Simulation summary

Q: What does BEEF-vdW give for AlV5Zn2 (space group I4/mmm)?
A: The density of states within about 0.2 eV of the Fermi energy is 0.972 states/eV per atom.

Task: estimate the LDA result for O3Pb2Zn (space group P-3m1).
Answer: ΔHf -1.25 eV atom⁻¹

Task: estimate the MACE-MPA-0 (machine-learned potential) result for Ag9Cr2Ti (space group P4/mmm).
Answer: ΔHf 0.25 eV atom⁻¹

Q: What does PET-OMAD-S+D3(BJ) (machine-learned potential) give for BiGeSe3 (space group R-3)?
A: The min. optical phonon freq. at Γ (imag. as negative) is 30.60 cm⁻¹.

Q: What does TASK give for Se (space group C2/c) (at 2 GPa)?
A: The electron effective mass is 0.27 m_e.

Task: estimate the PET-OMat-S (machine-learned potential) result for Ag3PdSr4 (space group R-3m).
Answer: bulk elastic modulus 32 GPa

Q: What does HSE06 give for hcp Mn (space group P6_3/mmc) (10 GPa, hcp starting geometry) (remark: doubtful: it includes the strain energy of another functional's geometry)?
A: The enthalpy relative to the P63/mmc phase is 53.91 meV per atom.

Q: What does optB88-vdW give for F5Li (space group I4_1/amd)?
A: The ΔHf is -1.08 eV atom⁻¹.